## Fe1 Na1 P2 S7 in C2
DFT-PBEsol results
net spin moment: 0.09 μ_B/atom

## Nb2CN in P-3m1, +2% biaxial strain in the (0001) plane
DFT-PBEsol results
volume per atom: 11.0 A^3/atom

## Rh1 Ru5 in Pmm2, +1.5% uniaxial strain along [100]
DFT-PBE results
lattice parameter a: 2.763 Å
lattice parameter b: 12.85 Å
c-axis lattice parameter: 4.701 Å
crystallographic density Dx: 12.10 g/cm^3
average nearest-neighbour interatomic distance: 2.647 Å
minimum distance from Ru to its nearest neighbors: 2.634 Å

## CuPt-ordered Ga2AsSb in R3m
DFT (LDA) results
ΔHf: -0.20 eV/atom

## TaSbO5 in I4mm, at 9 GPa
HSE06@PBE results
computed bandgap energy: 3.88 eV

## CdSnO2 in P4mm
r2SCAN+D3(BJ) results
volume per atom: 16.7 A^3/atom

## Ag1 Al4 Ni3 in Cmmm, on the lattice of Ni3AgZn4
DFT-PBEsol results
average nearest-neighbour interatomic distance: 2.508 Å
mean bond length between the Al site and its 12 nearest neighbours: 2.606 Å

## Si2 Sn1 in P6/mmm
DFT-r2SCAN results
crystallographic density Dx: 4.779 g/cm^3
average nearest-neighbour interatomic distance: 2.634 Å
lattice parameter a: 4.112 Å
smallest separation between any tin atom and another atom: 3.153 Å